DFT results

ScGe2 (scandium digermanide) [Cmcm], at 600 K by DFT (r2SCAN) → frequency below which heat is carried (50%) 66 cm-1, frequency below which heat is carried (90%) 143 cm-1
Mn2P2S7 [C2], at 600 K by DFT (r2SCAN) → frequency below which heat is carried (50%) 33 cm-1, frequency below which heat is carried (90%) 76 cm-1
Pb2O3 (lead sesquioxide) [R-3], at 300 K by r²SCAN+rVV10 → frequency below which heat is carried (50%) 33 cm-1, frequency below which heat is carried (90%) 113 cm-1
MnGeSe4 [P2/m], at 300 K by r²SCAN+rVV10 → frequency below which heat is carried (50%) 58 cm-1, frequency below which heat is carried (90%) 114 cm-1
Ba3P6O6N8 [P-3], at 300 K by DFT (r2SCAN) → frequency below which heat is carried (50%) 61 cm-1, frequency below which heat is carried (90%) 445 cm-1
Ba3InCl3F6 [P63/m], at 300 K by DFT (r2SCAN) → frequency below which heat is carried (50%) 32 cm-1, frequency below which heat is carried (90%) 95 cm-1
LiMnO4 (lithium permanganate) [Cmcm], at 300 K by DFT (r2SCAN) → frequency below which heat is carried (50%) 69 cm-1, frequency below which heat is carried (90%) 140 cm-1
Pt6Si5 [P21/m], at 300 K by DFT (r2SCAN) → frequency below which heat is carried (50%) 37 cm-1, frequency below which heat is carried (90%) 103 cm-1
Sr3ZnON2 [P4/mmm], at 300 K by DFT (r2SCAN) → frequency below which heat is carried (50%) 74 cm-1, frequency below which heat is carried (90%) 174 cm-1
TlCuAsO4 [C2/c], at 600 K by DFT (r2SCAN) → frequency below which heat is carried (50%) 49 cm-1, frequency below which heat is carried (90%) 387 cm-1
hexagonal antiperovskite Ba3SbN, at 300 K by r²SCAN+rVV10 → frequency below which heat is carried (50%) 45 cm-1, frequency below which heat is carried (90%) 256 cm-1
E-type Ho2Si2O7 [Pnma], at 300 K by DFT (r2SCAN) → frequency below which heat is carried (50%) 51 cm-1, frequency below which heat is carried (90%) 119 cm-1